{"formula": "zinc-blende CdSe", "sg": "F-43m", "case": "(110) surface, 6.6 Å film", "xc": "HSE06@PBE", "calculated smallest direct gap [eV]": 2.229, "experimental value": "bulk CdSe (zincblende, F-43m): band gap = 1.7 eV (300 K)"}
{"formula": "CN5NbTa4W", "sg": "Pm", "xc": "DFT-PBE", "volume [Å³/atom]": 11.5}
{"formula": "AlGa3P2As2", "sg": "Pm", "xc": "DFT-PBEsol", "shear modulus (Hill average) [GPa]": 46.36, "Young's modulus (Hill average) [GPa]": 116.0, "energy of mixing from Al2PAs and Ga2PAs in the Pmn21 structure [meV/atom]": -0.839, "Poisson's ratio (Hill average)": 0.251, "Vickers hardness (empirical estimate) [GPa]": 7.001, "longitudinal speed of sound in a polycrystal [km/s]": 5.666}
{"formula": "wurtzite AsGa", "case": "(11-20) surface, 12.0 Å thin film", "xc": "HSE06@PBE", "calculated smallest direct gap [eV]": 1.801, "experimental value": "bulk AsGa (F-43m): band gap = 1.43 eV (bulk)"}
{"formula": "beta-GaSe", "case": "freestanding sheet, 4L", "xc": "DFT-HSE06", "electron affinity [eV]": 3.68, "experimental value": "GaSe (phase not stated): electron affinity = 3.35 eV"}
{"formula": "C5NbTa2V2", "sg": "Immm", "case": "(001) surface, 23.0 Å thin film", "xc": "DFT-r2SCAN", "work function [eV]": 4.08}
{"formula": "Co2GeS2Se", "sg": "P21", "case": "(001) surface, 16.6 Å film", "xc": "MACE-MPA-0 (machine-learned potential)", "surface energy [J/m2]": 0.70}
{"formula": "MoS5Se3W3", "sg": "Cm", "case": "neutral S monovacancy (site 3 of 5), cell size N_atoms = 24", "xc": "r2SCAN+rVV10", "calculated widest gap near the Fermi level [eV]": 0.649, "calculated gap between filled and empty levels [eV]": 0.649}
{"formula": "Be2Cd3S4Te", "sg": "I-4m2", "case": "(100) surface, 7.7 Å thin film", "xc": "DFT-PBEsol", "surface energy [J/m2]": 0.32}
{"formula": "Pd2Rh", "sg": "P-3m1", "case": "(0001) surface, 20.2 Å thin film", "xc": "DFT-PBEsol", "surface energy [J/m2]": 1.69}
{"formula": "Ag5AuIn2", "sg": "C222", "xc": "PET-OMat-S (machine-learned potential)", "transverse speed of sound in a polycrystal [km/s]": 1.182, "elastic Debye temperature [K]": 149.5}
{"formula": "C5NbTa2Ti2", "sg": "C2/m", "case": "neutral Ti monovacancy, cell size N_atoms = 30", "xc": "DFT-PBE", "mean outward shift of the defect site's first shell of neighbours [Å]": 0.064, "largest shift of a host atom [Å]": 0.096}
{"formula": "Ge2N4Si", "sg": "R3m", "case": "Ga replacing Si (6-fold site), sublattice concentration 1/4", "xc": "DFT-PBEsol", "substitution energy [eV]": 3.48}
{"formula": "MoSi6W2", "sg": "C222", "case": "(001) surface, 13.2 Å thin film", "xc": "DFT-PBE", "work function [eV]": 4.25}
{"formula": "TaHfSe4", "sg": "P2/m", "case": "sheet, 2 layers", "xc": "PBE+D3(BJ)", "mean distance to the nearest neighbour [Å]": 2.615, "height between the outermost atoms [Å]": 9.389, "mean spacing of the layers [Å]": 6.104}
{"formula": "CN3Ti4", "sg": "R-3m", "case": "(11-20) surface, 6.0 Å thin film", "xc": "DFT-PBE", "density of states within about 0.2 eV of the Fermi level [states/eV per atom]": 0.543}
{"formula": "GeO4Sn", "case": "slab model of the (100) surface, ~10 Å slab cut parallel to the {110} planes of the tetragonal parent structure", "xc": "DFT-PBEsol", "ionization energy [eV]": 7.77}
{"formula": "NiSi2Zr", "sg": "Pmn21", "case": "(100) surface, 3.8 Å thin film", "xc": "DFT-PBE", "remark": "doubtful", "density of states within about 0.2 eV of the Fermi level [states/eV per atom]": 0.417}
{"formula": "AgAl2Ni", "sg": "C2/m", "case": "(010) surface, 7.1 Å thin film", "xc": "vdW-DF", "remark": "doubtful: it includes the strain energy of another functional's geometry", "surface energy [J/m2]": 1.16}
{"formula": "LaPbSiZn3", "sg": "P63/mmc", "xc": "DFT-PBEsol", "remark": "doubtful", "density of states within about 0.4 eV of the Fermi level [states/eV per atom]": 0.449}
{"formula": "Sc2SeTe2", "case": "Ge replacing Sc (3-fold site) in a sheet, 25% Ge-doped", "xc": "DFT-PBE", "remark": "doubtful", "work function [eV]": 5.65}
{"formula": "In2GaSbAs2", "sg": "P3m1", "case": "neutral Ga-on-In antisite (site 1 of 4), 48-atom cell, from the pure elements", "xc": "DFT-PBE", "defect formation energy [eV]": -0.06}
{"formula": "Al2As3Ga", "sg": "I-4m2", "case": "(100) surface, 4.0 Å thin film", "xc": "DFT (LDA)", "remark": "doubtful: it includes the strain energy of another functional's geometry", "surface energy [J/m2]": 0.73}
{"formula": "CsKO3Pb", "sg": "P21/m", "xc": "PBE+D3", "remark": "doubtful", "hole mass (harmonic mean over directions) [m_e]": 2.069}
{"formula": "MoS4W", "sg": "P-3m1", "case": "neutral S monovacancy (site 3 of 4), 48 atoms per supercell, pure elements as reference", "xc": "MACE-MPA-0+D3(BJ) (machine-learned potential)", "defect formation energy [eV]": 2.99}
{"formula": "Ge3I8Sn", "sg": "R-3m", "xc": "rVV10", "bulk modulus [GPa]": 19}
{"formula": "Mo3SSe3Te2", "case": "sheet", "xc": "DFT-PBE", "remark": "doubtful", "electron affinity [eV]": 3.81}
{"formula": "WMo3S8", "sg": "Pmm2", "case": "Cr substituting for Mo (site 3 of 3), 8.33% Cr", "xc": "HSEsol", "remark": "doubtful", "calculated widest gap near the Fermi level [eV]": 1.153, "calculated gap between filled and empty levels [eV]": 1.153}
{"formula": "AlInN2", "sg": "I-42d", "case": "Ga replacing Al, sublattice concentration 1/10", "xc": "HSE06@PBE", "calculated widest gap near the Fermi level [eV]": 2.411, "calculated gap between filled and empty levels [eV]": 2.411, "experimental value": "Al0.5In0.5N (alloy, wurtzite, P63mc): optical gap = 2.56 eV (film, sputtered on sapphire, degenerate n-type 10^20-10^21 cm-3, Burstein-Moss shifted)"}
{"formula": "CsCl-type MnV", "xc": "DFT-PBEsol", "remark": "doubtful: the average over energy may be far from the value at the Fermi level itself, and can even change the other way", "density of states within about 0.4 eV of the Fermi level [states/eV per atom]": 0.511}
{"formula": "CsKO", "sg": "F-43m", "xc": "HSE06@PBE", "calculated band gap [eV]": 3.46}
{"formula": "Fe", "case": "(001) film, about 8 Å thick, with Co for the outermost Fe", "xc": "DFT-PBEsol", "remark": "doubtful: the cells may be in different spin or electronic states, so their differences needn't come from the stated change", "net moment [μB/atom]": 2.19}